1. rhombohedral Ag1 Au3 Zn4 (space group R-3m), neutral gold vacancy (V_Au) (14-fold site), 32-site supercell, all Δμ = 0 relative to the elemental phases: DFT-PBEsol E_f 0.93 eV
2. tetragonal Ta3 W2 (space group I4/mmm), neutral tantalum vacancy (V_Ta) (8-fold site), tungsten-rich, 25 atoms/cell: OFR2 (remark: doubtful: it includes the strain energy of another functional's geometry) E_f 5.00 eV
3. tetragonal Co1 Ir1 Sc2 (space group P4/mmm), neutral hydrogen in an interstitial position (H_i), 32-site supercell, all Δμ = 0 relative to the elemental phases: DFT-PBEsol E_f -0.72 eV
4. Sc3ZrO (space group Pm-3m), neutral Sc vacancy, 40-atom cell, from the pure elements: DFT (LDA) (remark: doubtful: it includes the strain energy of another functional's geometry) E_f 3.04 eV
5. orthorhombic Al10 Nb3 Ti3 (space group Cmmm), neutral titanium vacancy (V_Ti) (next to 8 Al and 4 Ti), 32-site supercell, all Δμ = 0 relative to the elemental phases: DFT-HSE06 (remark: doubtful: it includes the strain energy of another functional's geometry) E_f 1.93 eV
6. rhombohedral Ge1 Si12 Sn1 (space group R3m), neutral silicon-on-tin antisite (Si_Sn), 56-site supercell, all Δμ = 0 relative to the elemental phases: MS-PBEl (remark: doubtful: it includes the strain energy of another functional's geometry) E_f -0.91 eV
7. orthorhombic potassium calcium chloride (KCaCl3) (space group Cmcm), neutral chlorine vacancy (V_Cl) (site 1 of 2), 30-site supercell, all Δμ = 0 relative to the elemental phases: DFT-r2SCAN E_f 4.94 eV
8. tetragonal As2 Mg1 Ni4 (space group P4_2/mnm), neutral arsenic vacancy (V_As), 28-site supercell, all Δμ = 0 relative to the elemental phases: DFT-r2SCAN E_f 1.89 eV
9. orthorhombic Hf5 In3 (space group Cmmm), neutral hafnium vacancy (V_Hf) (site 2 of 3), indium-rich, 32 atoms/cell: PET-OMat-S (machine-learned potential) E_f 1.36 eV
10. BaGaP2O8 (space group C2/m), neutral O vacancy (site 2 of 3), 36-atom cell, from the pure elements: DFT-HSE06 (remark: doubtful: it includes the strain energy of another functional's geometry) E_f -2.75 eV
11. monoclinic ordered GaTe0.375Se0.625 (space group Pm), neutral copper in an interstitial position (Cu_i), 32-site supercell, all Δμ = 0 relative to the elemental phases: MACE-MPA-0+D3(BJ) (machine-learned potential) E_f 0.90 eV
12. cubic Au3 Se4 V1 (space group P-43m), neutral gold vacancy (Vac_Au), 32-site supercell, all Δμ = 0 relative to the elemental phases: r2SCAN+SOC (remark: doubtful: it includes the strain energy of another functional's geometry) E_f -0.20 eV
13. FeAlF6 (space group R-3), neutral Fe-on-Al antisite, 32-atom cell, from the pure elements: r2SCAN+rVV10 (remark: doubtful: it includes the strain energy of another functional's geometry) E_f 5.29 eV
14. Al2B5N7 (space group Cm), neutral Al vacancy, 70-atom cell, from the pure elements: DFT-HSE06 (remark: doubtful: it includes the strain energy of another functional's geometry) E_f 8.67 eV
15. orthorhombic Mo1 Re1 S2 Te2 (space group Imm2), neutral molybdenum vacancy (V_Mo), 24-site supercell, all Δμ = 0 relative to the elemental phases: DFT-PBEsol E_f 2.94 eV
16. Ge1 O6 Pd2, neutral oxygen vacancy (V_O) (next to 3 Pd) in a sheet, 27-site supercell, all Δμ = 0 relative to the elemental phases: DFT-HSE06 E_f 1.65 eV